Calculations on gaseous RuF5⁺ (triplet, cation of: ruthenium pentafluoride) with ωB97X-D3(BJ) yield a shortest distance from the central ruthenium atom to a ligand fluorine atom of 1.734 Å, a longest center-to-ligand Ru–F distance of 1.800 Å, a minimum F-Ru-F angle of 90 ° and a largest F–Ru–F bond angle of 180 °. Calculations on gaseous RuF5⁻ (quintet, anion of: ruthenium pentafluoride) with ωB97X-D3(BJ) (remark: a ground state's spin is unsure) yield a shortest distance from the central ruthenium atom to a ligand fluorine atom of 1.881 Å, a longest center-to-ligand Ru–F distance of 2.002 Å, a minimum F-Ru-F angle of 89 ° and a largest F–Ru–F bond angle of 164 °.